formula, symmetry, functional, E_VBM − E_VBM(opposite spin) [eV]
PuCl2F, R3m, r2SCAN+rVV10, 2.30